Calculated properties

| compound | space group | system | functional | remark | result | lab value |
|---|---|---|---|---|---|---|
| MoCo₃B₂ | #191 | - | TASK | - | density of states N(E) averaged over approximately EF ± 0.2 eV 0.694 states/eV per atom | - |
| In₂Se₃S₂ | #8 | - | rev-vdW-DF2 | - | average volume per atom 26 Å³ per atom | - |
| V2Pt2Se5Te3 | P3m1 | on the lattice of Ta2Pt2Se5Te3 | LDA | doubtful: the average over energy may be far from the value at the Fermi level itself, and can even change the other way | density of states N(E) averaged over approximately EF ± 0.4 eV 0.613 states/eV per atom | - |
| WReS₄ | - | two-dimensional crystal | r2SCAN | - | density of states N(E) averaged over approximately EF ± 0.2 eV 0.531 states/eV per atom | - |
| TaHgCu | #129 | - | PBEsol | - | average volume per atom 17 Å³ per atom | - |
| Ti₃Pb | #139 | - | r2SCAN | - | crystallographic density Dx 7.857 g/cm3; mean NN distance 2.888 Å; unit-cell parameter a 4.084 Å; cell length c 8.891 Å; average of the 12 shortest interatomic distances from the Pb site 2.975 Å | - |
| NiCu₄Al₂ | #107 | - | HSE06 | doubtful: the cells may differ in a second way, such as a distortion that only some of them made, so their differences needn't come from the stated change | density of states N(E) averaged over approximately EF ± 0.2 eV 0.279 states/eV per atom | - |
| CClF3 | Cmc21 | at 1.5 GPa | LDA | - | average volume per atom 13 Å³ per atom | - |
| Cu₂ZnGeS₄ | #39 | - | PBEsol+D3 | - | electron effective mass m* 0.11 m_e | - |
| Cd₃PbSe₄ | #221 | - | PBEsol | - | average volume per atom 24 Å³ per atom | - |
| BeMg₂SeTe₂ | #44 | -1.2% biaxial strain in the (010) plane | r2SCAN | - | median photon energy hν for optical transitions 5.834 eV; E(ε) − E(0) 2.047 meV/atom; avg. in-plane stress (+ = tension) -0.991 GPa | - |
| BP | P63/mmc | +1.5% biaxial strain in the (0001) plane | LDA | - | electron effective mass m* 0.46 m_e | unstrained BP (zincblende, F-43m): electron mass = 0.67 m_e (300 K) |
| Ag5Cu4Ge2Sb | P3m1 | - | PET-OMat-S (machine-learned potential) | - | lowest ω_opt(Γ) (< 0 if imaginary) 23.65 1/cm | - |
| ordered GeS₀.₂₅Se₀.₅Te₀.₂₅ | #6 | +1.5% shear strain between [010] and [100] | HSE06 | - | theoretical band-gap energy 1.0 eV | - |
| BaNdMn₂O₅ | #123 | - | HSEsol | - | maximum local spin moment 4.083 μ_B | - |
| MnAs | Pnma | on the lattice of MnP | PBEsol | - | net magnetic moment μ 0.6 μB/atom | unstrained MnAs (phase not stated): saturation moment per atom = 1.7 μB (low-temperature saturation value) |
| AuIn₃P₂Te₂ | #115 | - | LDA | - | Hill shear modulus 19.73 GPa; polycrystalline Young's modulus (Hill) 53.58 GPa; single-crystal elastic constant C11 88.87 GPa; single-crystal elastic constant C12 42.81 GPa; single-crystal elastic constant C13 55.00 GPa; single-crystal elastic constant C33 83.77 GPa | - |
| Mn2Ir4InAl | P4/mmm | - | PET-OMat-S (machine-learned potential) | - | Hill shear modulus 90.17 GPa; polycrystalline Young's modulus (Hill) 237.1 GPa; single-crystal elastic constant C11 347.0 GPa; single-crystal elastic constant C12 97.09 GPa; single-crystal elastic constant C13 187.5 GPa; single-crystal elastic constant C33 280.3 GPa | - |
| MgCu₂HfTe₄ | #121 | - | PBEsol | - | electron effective mass m* 0.43 m_e | - |
| CsSiN | #129 | - | PBEsol | doubtful: the cells may differ in a second way, such as a distortion that only some of them made, so their differences needn't come from the stated change | electron effective mass m* 1.82 m_e | - |
| InB₃AsSb₃ | #38 | - | r2SCAN | - | optical absorption threshold at 10 per micron 2.191 eV; 589 nm reflectivity 37.04 %; optical constant n at 589 nm 4.068; optical constant n at 193 nm 1.294; absorption index k at 193 nm 2.761 | - |
| Eu3SnZnTe5 | R3m | at 0.5 GPa | HSE06 | - | maximum local spin moment 6.966 μ_B | - |
| Hg₃SeTe₂ | #119 | - | PBEsol | - | enthalpy of formation -0.2 eV per atom | - |
| LuHgSn₂ | #129 | - | PBEsol | without LO-TO splitting | highest-frequency Γ mode without LO–TO splitting 143 1/cm | - |